DFT results

* Al12Bi2Sr6O27 in R3: r²SCAN with spin–orbit coupling valence spin splitting 0.00 meV, conduction spin splitting 41 meV, conduction spin splitting coefficient α 0.19 eV Å
* Ga4Pt2Sr3 in C2/m: r2SCAN plasma frequency 4.17 eV, rms Fermi velocity 5.24 ×10⁵ m/s, resistivity times mean free path 16.5 ×10⁻¹⁶ Ω m², lowest plasma frequency 3.08 eV, highest plasma frequency 4.88 eV, resistivity times mean free path along best axis 12.8 ×10⁻¹⁶ Ω m²